DFT results

formula; symmetry; system; observed; method; result
CoBr₂; -; 2D slab; -; DFT (PBEsol); largest spin moment on one atom 2.383 μB
MgCuAsCl; I-4m2; -; -; DFT (PBE); volume 20.4 Å³/atom
hexagonal ordered Pt₂Ge₀.₅Si₀.₅; P6̄m2, hexagonal; -; -; PET-OMat-S (machine-learned potential); volume 15.6 Å³/atom
PtBiSb; R3; -0.5% biaxial strain in the (0001) plane; -; DFT (PBEsol); "density of states within about 0.4 eV of the Fermi level 0.271 states/eV per atom; energy relative to the unstrained cell 0.460 meV/atom; mean in-plane stress, positive in tension -0.697 GPa"
β1-ZnNi; P4/mmm, tetragonal; -; -; DFT (PBEsol); elastic Debye temperature 419.6 K
matlockite-type SrFCl; -; -; -; PW91; computed smallest direct gap 5.952 eV
WC-type HfN; -; -; "HfN (Fm-3m): shear modulus 141 GPa (isotropic average); HfN (NaCl type, Fm-3m): Young's modulus 464 GPa; HfN (cubic, Fm-3m): Poisson's ratio 0.25"; DFT (PBEsol); "density of states within about 0.2 eV of the Fermi level 0.756 states/eV per atom; mean Fermi velocity 3.464 10⁵ m/s; shear modulus (Hill average) 147.0 GPa; Young's modulus (Hill average) 369.9 GPa; energy relative to the rocksalt structure 395.9 meV/atom; Poisson's ratio (Hill average) 0.258"
orthorhombic Al₂InP₂As; Imm2, orthorhombic; -; -; r2SCAN meta-GGA; computed band gap 1.57 eV